DFT results

r2SCAN run on Hg5STe4 (Imm2, No. 44), +3% biaxial strain in the (010) plane finished: distance from Hg to its farthest first-shell neighbor = 2.887 Å, strain component in the direction normal to (010) = -2.519 %
r2SCAN run on HgZnSeTe (Pmn21), -1% uniaxial strain along [100] finished: distance from Hg to its farthest first-shell neighbor = 2.813 Å, average transverse strain = 0.317 %